First-principles data

W₂TaC₃ (112̄0) surface (P6̄m2), d_slab = 7.3 Å by PET-OMat-S (machine-learned potential) -> surface energy 3.31 J/m2
Hf₂MgO₅ (001) surface (Cmcm), d_slab = 10.5 Å by PBE -> surface energy 1.61 J/m2
InGa2AsSb2 (P3m1), (11-20) surface, 4.4 Å film by BLYP (remark: doubtful: it includes the strain energy of another functional's geometry) -> surface energy 0.17 J/m2
ordered Zr₀.₅Hf₀.₅Se₂ (100) surface (I4̄m2), d_slab = 10.5 Å by PBE (remark: doubtful: it includes the strain energy of another functional's geometry) -> surface energy 0.16 J/m2
Al₄Cu₃ (100) surface (C2/m), d_slab = 4.4 Å by r2SCAN -> surface energy 1.11 J/m2
ordered Hf₀.₅Ti₀.₅MoC₂ (010) surface (C2/m), d_slab = 4.7 Å by PET-OMAD-S (machine-learned potential) -> surface energy 3.22 J/m2
ordered Mg₀.₂₅Cd₀.₂₅Zn₀.₅O (010) surface (Amm2), d_slab = 3.9 Å by SevenNet-l3i5 (machine-learned potential) -> surface energy 2.30 J/m2
HfMoSi (Pnma), (100) surface, 3.5 Å film by PET-OMAD-S (machine-learned potential) -> surface energy 2.80 J/m2
CdPbTe₂ (112̄0) surface (R3̄m), d_slab = 6.6 Å by PET-OMat-S (machine-learned potential) -> surface energy 0.30 J/m2
PtGeSe (100) surface (Pca2₁), d_slab = 9.0 Å by PBEsol -> surface energy 1.15 J/m2
Cu (110) surface, d_slab = 5.0 Å by WC (remark: doubtful: it includes the strain energy of another functional's geometry) -> surface energy 1.91 J/m2 [observed: Cu (Fm-3m): mean surface energy 1.7 J/m² (approximate, solid-vapour)]
PdTiSi₂ (010) surface (P2₁/m), d_slab = 5.3 Å by PET-MAD-S 1.6 (machine-learned potential) -> surface energy 1.30 J/m2